DFT results

amorphous SiO₂ after drying, with 1.4 free OH/nm² and exposed, strained Si centers, C atom (bonded to 3 H and Si; C-Si 1.86 Å; one of 2 alike) of intact adsorbed SiMe3(NMe2), coverage 0.69 per nm² / r2SCAN+rVV10 (remark: one small patch, and a learned potential made the glass; the surface is metastable, as it has a lower form) / C-H bond distance 1.09 Å / height h above the top non-H atom of the adsorbate-free slab 1.9 Å